Calculated properties

We ran r²SCAN on half-Heusler SnAuEr and found that its magnetic moment is 1.0 μ_B/atom.